PBEsol predicts that Au1 Ga2 Zr1 (P4/mmm) (at 1.5 GPa) has a N(E) within ~0.2 eV of EF of 0.359 states/eV per atom and an average electron speed at the Fermi level of 6.452 10⁵ m/s.

r²SCAN predicts that ZnYSn2 (P4/mmm) has a N(E) within ~0.2 eV of EF of 0.440 states/eV per atom, an average electron speed at the Fermi level of 7.382 10⁵ m/s, an intraband plasma frequency ωp (isotropic average) of 7.120 eV, a Drude ħω_p (ab-plane component) of 7.384 eV, a c-axis unscreened plasma energy of 6.560 eV and a ρ0λ averaged over transport directions of 10.28 10⁻¹⁶ Ω m².

AM05 gives Cu1 Nb1 Ti1 W1 (Pmmm) a N(E) within ~0.2 eV of EF of 0.842 states/eV per atom and an average electron speed at the Fermi level of 3.787 10⁵ m/s.

OFR2 predicts that Ni1 V1 (P21/m) (-1.6% uniaxial strain along [010]) has a N(E) within ~0.2 eV of EF of 1.211 states/eV per atom, an average electron speed at the Fermi level of 2.514 10⁵ m/s, a strain energy per atom of 3.072 meV atom⁻¹ and a σ (uniaxial, tension positive) of -5.030 GPa.